First-principles data

1. NaCl-type lanthanum monosulphide: DFT-PBE G (polycrystalline average) 39.6 GPa, isotropic Young's modulus 102 GPa, ν_iso 0.289, elastic stiffness constant C11 192 GPa, elastic stiffness constant C12 25.3 GPa, elastic stiffness constant C13 25.3 GPa